When Ti₃Mn₃Ge₂Si (P6̄2m) is calculated with r²SCAN, the maximum local moment m_max is 3.22 μB, the spontaneous magnetization is 0.67 T, the spin polarization ratio at the Fermi energy (absolute value) is 45 % and the lowest energy among non-FM spin configurations, referenced to FM is 94 meV per magnetic atom. When the (0001) CaMg₄Zn₄P₆ surface (P3̄m1) is calculated with r²SCAN, the surface energy per unit area is 0.57 J/m². When Fe₄VSe₅ (C222₁) is calculated with r2SCAN+rVV10, the maximum local moment m_max is 3.29 μB, the spontaneous magnetization is 0.00 T and the lowest energy among non-FM spin configurations, referenced to FM is -146 meV per magnetic atom. When Ca₇SnO₈ (R3m) (no spin) is calculated with r²SCAN, the D_calc is 3.86 g cm⁻³ and the cohesion energy is 5.44 eV/atom. When Ca₂TiReO₆ (P1̄) is calculated with HSE06, the calculated minimum direct energy gap is 1.88 eV. We ran r²SCAN on RuCu₃Si₃ (P2₁/m) (remark: the magnetic order is undecided) and found that its maximum local moment m_max is 0.46 μB, its spontaneous magnetization is 0.00 T, its spin polarization ratio at the Fermi energy (absolute value) is 0.00 % and its lowest energy among non-FM spin configurations, referenced to FM is -2 meV per magnetic atom. When Na2CaMn3Si6O18 (P1) is calculated with PBEsol+DMFT at 600 K, the smaller of the magnetic-ion shares of the valence and conduction band edge states in DMFT, taken as 0 when no gap exists or a wide band sets it is 51 %. When SrCuAsF₇ (P1̄) is calculated with r²SCAN, the E_f is -2.70 eV/atom.